Computed values

1. V_O defect in amorphous InGaZnO<sub>4</sub> generated with a cooling rate of 3 K/ps, 168-atom cell, configuration 2, Fermi energy at the conduction band edge, ½O<sub>2</sub> reference: HSE06 (remark: a learned potential made the glass; not checked against measurements; corrected for the glass's own relaxation) ΔE<sub>f</sub>(min) + ΔE<sub>m</sub>(long-range) for charge state +2 3.94 eV